DFT results

According to DFT-HSE06, the point defect Cr_Ge in zincblende GeSi (space group F-43m) (ordered model, neutral, 2 unpaired electrons) (remark: from a small supercell, whose images affect the defect strongly) has a direction-independent on-site spring constant k of chromium of 9.9 eV/Å².
According to DFT-r2SCAN, the point defect Cr_B in zincblende boron phosphide (charge +1, 2 unpaired electrons) has a direction-independent on-site spring constant k of chromium of 19.6 eV/Å².
According to DFT-PBEsol, the point defect Cr_In in indium gallium zinc oxide (space group R3m) (ordered model, neutral, 3 unpaired electrons) has an on-site spring constant k_min of chromium in the most compliant direction of 15.4 eV/Å², a middle eigenvalue of the on-site force-constant matrix of Cr of 19.4 eV/Å² and a largest eigenvalue of the on-site force-constant matrix of Cr of 19.4 eV/Å².
According to DFT-PBEsol, the point defect Cr_Ga in beta-gallium oxide (space group C2/m) (octahedral Ga site, neutral, 3 unpaired electrons) has an on-site spring constant k_min of chromium in the most compliant direction of 19.6 eV/Å², a middle eigenvalue of the on-site force-constant matrix of Cr of 24.3 eV/Å² and a largest eigenvalue of the on-site force-constant matrix of Cr of 25.0 eV/Å².
According to DFT-HSE06, the point defect Cr_B in zincblende boron arsenide (charge +1, 2 unpaired electrons) (remark: from a small supercell, whose images affect the defect strongly) has a direction-independent on-site spring constant k of chromium of 16.5 eV/Å².
At the DFT-HSE06 level, the point defect Cr_B in c-boron nitride (charge +1, 2 unpaired electrons) (remark: from a small supercell, whose images affect the defect strongly) shows a direction-independent on-site spring constant k of chromium of 39.0 eV/Å².
At the DFT-PBEsol level, the point defect Cr_i in diamond (carbon) (neutral) (remark: its small supercell probably lowers the symmetry; from a small supercell, whose images affect the defect strongly; rough, as a distortion around the defect is nearly unstable) shows an on-site spring constant k_min of chromium in the most compliant direction of 63.1 eV/Å², a middle eigenvalue of the on-site force-constant matrix of Cr of 65.0 eV/Å² and a largest eigenvalue of the on-site force-constant matrix of Cr of 71.4 eV/Å².
At the DFT-HSE06 level, Cr on Be's site in wurtzite BeO (space group P63mc) (charge -1, 5 unpaired electrons) shows an on-site spring constant k_min of chromium in the most compliant direction of 12.8 eV/Å², a middle eigenvalue of the on-site force-constant matrix of Cr of 12.8 eV/Å² and a largest eigenvalue of the on-site force-constant matrix of Cr of 15.5 eV/Å².
According to DFT-PBEsol, the point defect Cr_Si in 4H-silicon carbide (space group P63mc) (4H polytype, hexagonal (h) Si site, neutral, 2 unpaired electrons) (remark: from a small supercell, whose images affect the defect strongly) has an on-site spring constant k_min of chromium in the most compliant direction of 20.8 eV/Å², a middle eigenvalue of the on-site force-constant matrix of Cr of 20.9 eV/Å² and a largest eigenvalue of the on-site force-constant matrix of Cr of 20.9 eV/Å².